Compound & Symmetry & Theory & Atomic volume [Å^3/atom] \\
\hline
Ti-Al compound TiAl$_3$ & Pmmm & rev-vdW-DF2 & 16.2 \\